With HSE06, we obtain for RuAl5 (P4/mmm) a calculated bandgap energy of 0.00 eV.